DFT results

* wurtzite BeO (space group P63mc), at 6 GPa: DFT-PBEsol elastic Debye temperature 1252 K [lab value: BeO (P63mc) at ambient pressure: Debye temperature = 1200 K (approximate)]